DFT results

## lone zinc atom on a free-standing one-layer 1T-PtS2 membrane with two S vacancies, one in each face and as near each other as possible, at the relaxed adatom position
r2SCAN+rVV10 results
Bader charge of Zn: 0.81 e
μ_Zn (Hirshfeld): 0.00 Bohr magnetons
net magnetic moment (spin): 0 Bohr magnetons
nearest-neighbor Zn–S distance: 2.30 Å
nearest-neighbor Zn–Pt distance: 2.42 Å

## α-quartz silicon(IV) oxide, Zr–vacancy defect pair (Zr_Si–V_O), charge -1, spin 1/2, about C1 symmetry, nucleus: Zr with 3 O at 1.98 to 2.01 Å, part of the defect and with the most spin
DD-PBE0 on HSE06 geometries results
remark: not checked against measurements
⁹¹Zr quadrupole coupling constant CQ: 39.7 MHz

## third transition state in the aqueous oxidation of the Si-Si bond of Si(OH)3-SiH3 (a cluster model of silicon) by H2O2, 3 further explicit waters, etchant at 1 mol/L, multistep oxidation; at this point: Si-O forms, Si-Si breaks, O-O breaks and 2 H transfers
ωB97M-V/SMD//B3LYP-D4 results
Wiberg bond index of the Si–Si bond to the leaving group: 0.66
IAO partial charge of the central Si: 1.61 e
IAO partial charge of the leaving silicon atom: 0.33 e

## perovskite phase of CaTiO3, (110) film at +2% biaxial strain, space group Pna21, pseudocubic axes a ≤ b
r2SCAN+rVV10 results
remark: not checked against measurements
average polar displacement of Ti along a: 0.000 Å
average b-axis polar displacement of titanium atoms: 0.000 Å
mean Ti polar displacement along the c axis: 0.098 Å

## Ir adatom on free-standing 1H-phase MoS2 monolayer under 2% biaxial tension with a top-face and a bottom-face S vacancy placed as close as possible
r2SCAN+rVV10 results
remark: not checked against measurements; leaving the opening costs more
energy barrier for passing through the monolayer from the landing site: 0.71 eV

## SiF2 + F channel of gas-phase SiF3 dissociation
r2SCAN-D4//ωB97X-D3(BJ) results
remark: not checked against measurements
bond cleavage energy at 0 K: 4.78 eV

## OH-terminated amorphous Al2O3 (7.2 OH nm⁻²), reaction [C6H5S]* + MoCl5 → Cl* + [C6H5S]MoCl4 at a full inhibitor layer of benzenethiol (bound by PhSH + OH* → C6H5S* + H2O; 2.7 per nm²), 1.11 nm² supercell, gas pressure 10 Pa
transition-state theory on r2SCAN+rVV10 results
remark: not checked against measurements; a higher saddle may lie on the way; a lower path may exist; from a constrained structure, not a true saddle; one patch of a glass that a learned potential made; the slab has a lower form; the top may be a constrained point on the way into the layer; with estimated vibrations
kB T² d ln k/dT for the reaction from the adsorbed state at 400 °C: 1.07 eV
log₁₀ of the Arrhenius prefactor for the surface reaction starting from the adsorbed state, in s⁻¹, at 400 °C: 15.0
log10 k_fwd (k_fwd in s⁻¹, adsorbed reactant) at 400 °C: 7.0
log10 of the probability of reaction per gas-surface collision at 400 °C: -0.7

## third intermediate in the aqueous cleavage of the Si-N bond of SiF3-N(SiH3)2 (a cluster model of silicon nitride) by water (helped by H2SO4), 3 further explicit waters, etchant at 1 mol/L, its parts already together, associative path; at this point: adduct
B3LYP-D4/C-PCM results
internuclear distance of the scissile Si–N bond to the leaving group: 1.943 Å

## GaAs (F-43m) with Sn on 3.7% of the Ga sites (8.1×10²⁰ cm⁻³), periodic array of neutral dopants, at the undoped r2SCAN lattice, no spin-orbit coupling
LAK on r2SCAN geometries results
remark: not checked against measurements
conduction band edge shift ΔEc on doping (lowest split level): -0.101 eV
Bloch spectral weight of the lowest-lying level of the split CB edge: 88 %
change in energy on doping of the second-lowest level arising from the conduction band edge splitting: 0.196 eV
spectral weight of the first excited sublevel of the split conduction band minimum (CBM): 12 %

## amorphous InGaZnO4 quenched at 3 K/ps, O atom (bonded to 3 In and 1 Ga at 1.88 to 2.31 Å), defect-free, melt-quenched sample 5
r²SCAN results
remark: such values missed their lab check; a learned potential made the glass
C_Q(¹⁷O): 2.79 MHz
EFG asymmetry parameter η: 0.71

## (2×2)-O/Ru(0001) (0.25 ML, hcp hollow), C atom (bonded to 2 O and C) of intact adsorbed EtCOOH, adsorbed at an areal density of 0.99/nm²
RPBE ΔSCF on r2SCAN+rVV10 geometries results
remark: not checked against measurements
C 1s CLS (reference: C bonded to 2 O and C in gas-phase C2H5CO2H, work function φ of the adsorbate-free surface added): -2.29 eV

## elemental tantalum (Ta) [Im-3m, no. 229], under (112)[11-1] shear, all other stress components relaxed
r²SCAN results
normal strain εn across the shear plane at γ = 28%: 1.3 %
normal strain εn across the shear plane at γ = 31.5%: 1.9 %
normal strain εn across the shear plane at γ = 35%: 2.4 %
normal strain εn across the shear plane at γ = 38.5%: 2.9 %
normal strain εn across the shear plane at γ = 42%: 3.5 %
normal strain εn across the shear plane at γ = 45.5%: 4.1 %

## gaseous MeNH2, name: methylamine
ωB97M-V//ωB97X-D3(BJ) results
vertical ionization energy: 9.67 eV
first adiabatic ionization energy: 8.92 eV

## zirconium boride (ZrB2) [P6/mmm, no. 191], B-site Ru
optB86b-vdW on r2SCAN geometries results
remark: not checked against measurements; may not be converged with the cell's size
solution energy of Ru relative to bulk Ru and bulk B: 5.76 eV

## gas-phase reaction GeH4 + H2O → GeH3(OH) + H2
ωB97M(2)//PBE0-D3(BJ) results
remark: not checked against measurements; the barrier from the reactants' complex may be much higher
ΔH‡ (298 K), one step, relative to separated reactants: 201.7 kJ mol⁻¹

## gas-phase electron-impact dissociative ionization Rh(CO) + e⁻ → Rh⁺ + CO + 2e⁻
CCSD(T)//ωB97X-D3(BJ) results
remark: not checked against measurements; a large triples correction; an atom's spin-orbit lowering may be too small
thermochemical threshold at 0 K: 9.57 eV

## amorphous In-Ga-Zn oxide (In:Ga:Zn = 1:1:2), O atom (bonded to 2 Ga and 1 Zn; 3.30 Å from the defect) at interstitial H (charge +1; as a hydroxyl; nearest metals In at 2.5 Å, Zn at 2.5 Å, Zn at 2.5 Å, Ga at 2.9 Å and In at 3.2 Å)
HSE06 on r2SCAN geometries results
remark: such values missed their lab check; a learned potential made the glass
C_Q(¹⁷O): 5.30 MHz

## α-AlF3(01-12) at its fivefold-coordinated site, reaction Al* + 3 F* + 3 HNMe2(g) → Al vacancy + Al(NMe2)3(g) + 3 HF(g) at a top Al atom (originally bonded to 5 F), 1.92 nm² surface cell
r2SCAN+rVV10 results
remark: this method missed its lab check on which materials etch
overall reaction energy per atom removed: 8.87 eV

## gas-phase dissociative ionization e⁻ + Si(NEtMe)(OMe)2 → Si(OMe)2 + NEtMe⁺ (rearranged) + 2 e⁻
B2GP-PLYP-D3(BJ)//ωB97X-D3(BJ) results
remark: not checked against measurements
thermochemical threshold at 0 K: 7.11 eV

## tungsten silicide (WSi2) [I4/mmm, no. 139], V_W–B complex
RPBE on rescaled r2SCAN geometries results
remark: not checked against measurements
log10 of the vacancy concentration per host atom required to trap 50% of the B at 100 °C: -12.0
log10 of the vacancy concentration per host atom required to trap 50% of the B at 400 °C: -7.1
log10 of the vacancy concentration per host atom required to trap 50% of the B at 800 °C: -4.8

## clean (001)-oriented monoclinic HfO2 surface, O atom (in O2; bonded to O, and to 2 Hf of the surface; O-O 1.40 Å, O-surface Hf 2.19 to 2.30 Å) of reacted O3 (split into O2 (on Hf) and O (on Hf and O)), adsorbed at an areal density of 0.95/nm²
PBEsol ΔSCF on r2SCAN+rVV10 geometries results
remark: its lab check passed, but had no case like this; the surface is metastable, as it has a lower form; other products may be lower; less sure, as electrons probably drifted into a level that the hole pulls down
O 1s XPS peak position on a binding-energy scale zeroed at the adsorbate-free surface's vacuum level and calibrated with one measured line: 538.46 eV
O 1s binding energy shift relative to the substrate peak: 2.28 eV

## gas-phase dissociation Hf(vinyl)(OMe)3⁻ → Hf(vinyl)(OMe)2⁻ + OCH3
ωB97M-V//ωB97X-D3(BJ) results
remark: not checked against measurements; the ion is at best metastable
reaction energy for dissociation at 0 K: 4.38 eV

## hafnium zirconate (HfZrO4) [Pc, no. 7], Cu_i migration, an ordered alloy, path: the lowest for long-range travel along one line, charge +2
HSE results
remark: a rival form or path lies close; the supercell may bias an open shell's anisotropy; not checked against measurements
lowest principal value of the elastic dipole difference, saddle point minus orientation-averaged ground state (positive = expansive): -5.4 eV
intermediate principal value of the saddle-point elastic dipole tensor relative to the orientation-averaged ground state (positive = expansive): -0.1 eV
maximum eigenvalue of the elastic dipole difference P_saddle − ⟨Pgs⟩, with ⟨ ⟩ the average over orientations (positive = expansive): 13.6 eV

## CuAl(010)/F/CuAl(010) contact (C2/m leads, 7.4 F atoms/nm²), bottom-to-top order, close-packed directions parallel
LAK + Landauer transport results
remark: the same calculation in r2SCAN missed its lab check on sharp joins of pure metals; an idealized interface; a lower structure may exist
RA product: 1.19 fΩ m²
⟨R⟩, average electron reflection probability: 42.7 %
area-normalized Landauer conductance: 0.3598 ×10¹⁵ S/m²

## gas-phase electron-impact dissociative ionization ZnCl2(PH3) + e⁻ → PH3⁺ + ZnCl2 + 2e⁻
r2SCAN-D4//ωB97X-D3(BJ) results
remark: not checked against measurements
thermochemical threshold at 0 K: 10.14 eV

## Ti–O bond cleavage in Ti(OH)3-OTi(OH)3 (TiO2 cluster model) by HO2⁻ in aqueous solution with the anion's O–O bond left intact, 3 additional explicit water molecules, 1 M etchant, pathway in which the metal first binds the incoming group
r2SCAN-D4/SMD//B3LYP-D4 results
remark: this method missed its lab check; the change with temperature is unreliable; the metal has fewer neighbors than in many solids, so may react far more easily than its film; the metal may hold too few waters; ωB97M-V's barriers on metals are below measured ones; forms with a further bridge, which can be much lower, were left out
log10 of the Eyring rate constant per bond (s⁻¹) at 80 °C and 1 M etchant: 5.0

## Si3Ge (P-4m2) containing 1.5×10²¹ cm⁻³ of substitutional P_Si (4.17% of the Si sublattice), ordered alloy, periodic array of neutral dopants, site beside 4 Si, at the undoped r2SCAN lattice, site symmetry -42m, no spin-orbit coupling
HSE06 on r2SCAN geometries results
remark: this method missed its lab check; another form is close in energy, and other methods may prefer it; the sampled k-points may miss some valleys
electron optical effective mass (undoped host, same electron concentration, jellium background): 0.438 m_0
bare free-carrier plasmon energy of the impurity-free host with the same number of added electrons in jellium: 2.18 eV

## wurtzite AlN [P63mc], As on N's site
r²SCAN results
Q_Bader(As), q = +6: 1.31 e
Q_Bader(As), q = +2: -1.30 e
Q_Bader(As), q = +1: -1.79 e
Q_Bader(As), q = 0: -2.32 e

## amorphous In-Ga-Zn oxide (In:Ga:Zn = 3:1:1), O atom (of a hydroxyl; neighbours Ga at 2.04 Å (which has 5 O), In at 2.28 Å (5 O), In at 2.34 Å (6 O); H at 0.979 Å; 0.98 Å from the defect) at interstitial H (charge +1; as a hydroxyl; nearest metals Ga at 2.5 Å, Zn at 2.6 Å, In at 2.7 Å, In at 2.9 Å and In at 3.1 Å), 1 eV broadening, energy scale calibrated to ZnO's measured peak
r2SCAN with a full core hole results
remark: not checked against measurements; a learned potential made the glass
O K-edge XAS peak cross-section (1st of 2 peaks): 1.43 Mb
O K-edge XAS intensity at the top of peak 2 of 2 (as a cross section): 1.07 Mb

## luberoite (Pt5Se4), r2SCAN-optimized geometry with lattice parameters b < a < c
LAK results
ρ0λ from the directionally averaged conductivity in the constant-mean-free-path approximation: 24.3 ×10⁻¹⁶ Ω m²

## decomposition of surface-bound CH2NH2 to surface-bound CH2NH and hydrogen adatom on Cu(111)
r2SCAN+rVV10//rev-vdW-DF2 results
remark: the same calculation in rev-vdW-DF2 missed its lab check
activation barrier relative to the adsorbed reactant: 1.37 eV

## gaseous Zr(NH2)2(NMe2)2, name: diamidobis(dimethylamido)zirconium
B2GP-PLYP-D3(BJ)//ωB97X-D3(BJ) results
remark: not checked against measurements; more diffuse functions might bind the anion more; the ion is at best metastable
AEA: -0.58 eV
vertical detachment energy (VDE) of the anion: 0.13 eV